First-principles data

In4GeS3 in #139 by hybrid DFT (HSE06) (remark: doubtful: it includes the strain energy of another functional's geometry) → enthalpy of formation -0.32 eV/atom
TiNiPt2AlGa in Pmm2, Pmm2 order with 100% unlike pairs by hybrid DFT (HSE06) (remark: doubtful: it includes the strain energy of another functional's geometry) → enthalpy of formation -0.77 eV/atom
WSnSSe2Te in #156 by r²SCAN+rVV10 → enthalpy of formation -0.22 eV/atom
Cd5Mg2Se2Te5 in R3m by hybrid DFT (HSE06) (remark: doubtful: it includes the strain energy of another functional's geometry) → enthalpy of formation -0.76 eV/atom